{"formula": "(101) surface of α-cristobalite SiO₂ with an areal chlorine density of 4.9 nm⁻²", "case": "reaction Cl* + RuO4 → RuO4Cl* (bound by one of its O in the place of that Cl), 1.63 nm² cell", "xc": "r²SCAN+rVV10", "Ru–Cl separation at the saddle point for the bond that forms [Å]": 2.76, "O–Si separation at the saddle point for the bond that forms [Å]": 1.91, "Cl–Si separation at the saddle point for the bond that breaks [Å]": 2.22, "lower bound on the magnitude of the imaginary vibrational frequency at the transition state [cm⁻¹]": 59, "zero-point correction to the TS energy referenced to the separated reactants [eV]": 0.01}